According to r²SCAN, an ordered alloy with Mg on 1 of 8 Ga sites in GaAs (gallium monoarsenide) (space group F4̄3m) (neutral Ga₇MgAs₈ supercell, space group F4̄3m, (111)[112̄] shear, all other stress components relaxed) has a d(Ga–As) of the most stretched bond at shear strain γ = 0% of 2.487 Å, a d(Ga–As) of the most stretched bond at shear strain γ = 1.4% of 2.491 Å, a d(Ga–As) of the most stretched bond at shear strain γ = 3.5% of 2.497 Å, a d(Ga–As) of the most stretched bond at shear strain γ = 7% of 2.506 Å, a d(Ga–As) of the most stretched bond at shear strain γ = 10.5% of 2.517 Å and a d(Ga–As) of the most stretched bond at shear strain γ = 14% of 2.527 Å.